Calculated properties

According to binary-encounter-Bethe (BEB) theory on Hartree-Fock orbitals with an ωB97M-V threshold, gaseous GeMe3(CF3) (name: trimethyl(trifluoromethyl)germane) (remark: not checked against measurements; its ionization threshold is unsure) has an electron-impact TICS at 12 eV of 0.124 Å² and an electron-impact TICS at 15 eV of 0.955 Å².
At the binary-encounter-Bethe (BEB) theory on G0W0 levels//ωB97X-D3(BJ) level, gaseous GaCl2(NH2) (name: amidodichlorogallium) (remark: not checked against measurements) shows an electron-impact TICS at 12 eV of 0.154 Å², an electron-impact TICS at 15 eV of 1.70 Å², an electron-impact TICS at 20 eV of 4.51 Å², an electron-impact TICS at 30 eV of 8.22 Å², an electron-impact TICS at 50 eV of 11.2 Å² and an electron-impact TICS at 70 eV of 11.8 Å².
At the binary-encounter-Bethe (BEB) theory on G0W0 levels//ωB97X-D3(BJ) level, gaseous TaCl4(OEt) (name: tetrachloro(ethoxo)tantalum) (remark: not checked against measurements) shows an electron-impact TICS at 12 eV of 0.369 Å², an electron-impact TICS at 15 eV of 3.24 Å², an electron-impact TICS at 20 eV of 9.28 Å², an electron-impact TICS at 30 eV of 17.5 Å², an electron-impact TICS at 50 eV of 24.0 Å² and an electron-impact TICS at 70 eV of 25.3 Å².
At the binary-encounter-Bethe (BEB) theory on G0W0 levels//ωB97X-D3(BJ) level, gaseous AlCl3(NHMe2) (name: trichloro(dimethylamine)aluminium) (remark: not checked against measurements) shows an electron-impact TICS at 12 eV of 0.299 Å², an electron-impact TICS at 15 eV of 2.79 Å², an electron-impact TICS at 20 eV of 7.76 Å², an electron-impact TICS at 30 eV of 14.7 Å², an electron-impact TICS at 50 eV of 20.2 Å² and an electron-impact TICS at 70 eV of 21.1 Å².
At the binary-encounter-Bethe (BEB) theory on G0W0 levels//ωB97X-D3(BJ) level, gaseous AsO(OH) (name: hydroxooxoarsenic) (remark: not checked against measurements) shows an electron-impact TICS at 12 eV of 0.0891 Å², an electron-impact TICS at 15 eV of 0.753 Å², an electron-impact TICS at 20 eV of 2.18 Å², an electron-impact TICS at 30 eV of 4.34 Å², an electron-impact TICS at 50 eV of 6.31 Å² and an electron-impact TICS at 70 eV of 6.88 Å².
At the binary-encounter-Bethe (BEB) theory on G0W0 levels//ωB97X-D3(BJ) level, gaseous AlCl3(OH2) (name: aquatrichloroaluminium) (remark: not checked against measurements) shows an electron-impact TICS at 12 eV of 0.0953 Å², an electron-impact TICS at 15 eV of 2.14 Å², an electron-impact TICS at 20 eV of 5.82 Å², an electron-impact TICS at 30 eV of 10.7 Å², an electron-impact TICS at 50 eV of 14.6 Å² and an electron-impact TICS at 70 eV of 15.2 Å².
At the binary-encounter-Bethe (BEB) theory on G0W0 levels//ωB97X-D3(BJ) level, gaseous WF5(NH2) (name: amidopentafluorotungsten) (remark: not checked against measurements) shows an electron-impact TICS at 12 eV of 0.0122 Å², an electron-impact TICS at 15 eV of 0.247 Å², an electron-impact TICS at 20 eV of 2.03 Å², an electron-impact TICS at 30 eV of 5.87 Å², an electron-impact TICS at 50 eV of 9.93 Å² and an electron-impact TICS at 70 eV of 11.6 Å².
According to binary-encounter-Bethe (BEB) theory on G0W0 levels//ωB97X-D3(BJ), gaseous SiMe3(OCH2CF3) (name: trimethyl(2,2,2-trifluoroethoxy)silane) (remark: not checked against measurements) has an electron-impact TICS at 12 eV of 0.226 Å², an electron-impact TICS at 15 eV of 1.49 Å², an electron-impact TICS at 20 eV of 5.57 Å², an electron-impact TICS at 30 eV of 12.5 Å², an electron-impact TICS at 50 eV of 18.9 Å² and an electron-impact TICS at 70 eV of 20.8 Å².